First-principles data

compound & symmetry & case & functional & remark & result \\
\hline
LaCa3Ge2 & Pmc21 & - & HSE06 & - & mean density of states in a window of roughly ±0.4 eV centred on EF 0.574 states/eV per atom \\
CsHgBrI2 & P21/m & (010) surface, 10.1 Å film & PBEsol & - & ionization energy 5.96 eV \\
In3AlN4 & R-3m & (11-20) surface, 6.4 Å film & vdW-DF3-opt1 & doubtful: it includes the strain energy of another functional's geometry & specific surface energy 1.67 J/m2 \\
Hf6InSb & Pm-3 & Bi substituting for Sb, 1 in 4 & AM05 & doubtful: it includes the strain energy of another functional's geometry & ΔE_sub 0.91 eV \\
W5Nb2C2N5 & P-6m2 & - & MACE-MPA-0 (machine-learned potential) & - & heat of formation -0.42 eV atom⁻¹ \\
NbRh8 & I4/mmm & (100) surface, 8.1 Å film & r²SCAN+SOC & - & specific surface energy 2.61 J/m2 \\
Mg3WRh4 & I4/mmm & - & rMS-RPBEl & - & mean density of states in a window of roughly ±0.4 eV centred on EF 0.393 states/eV per atom \\
MnSrF5 & C2/c & - & AK13 & not the ground state & largest single-site spin moment (m_max) 3.828 μB \\
Ta2O5 & Pmmn & Y substituting for Ta, 12.5% Y & BLYP & doubtful: the moment doesn't fit the electron count, so bands are partly filled on this k-mesh & cell spin magnetic moment 1.299 μB; largest single-site spin moment (m_max) 0.524 μB \\
PbCdI4 & C2/m & In substituting for Cd, 1 in 6 & r²SCAN+rVV10 & - & theoretical HOMO-LUMO energy gap ΔEHL 0.000 eV \\
PtZrSSe3 & - & Sn dopant on a Zr site (Sn_Zr) in a sheet, 1 out of 6 & BLYP & - & theoretical largest spacing between adjacent energy levels near the Fermi level 0.792 eV; theoretical HOMO-LUMO energy gap ΔEHL 0.792 eV \\
In2AuBaGe (100) & I4mm & 4.7-Å-thick slab & r2SCAN & - & specific surface energy 0.67 J/m2 \\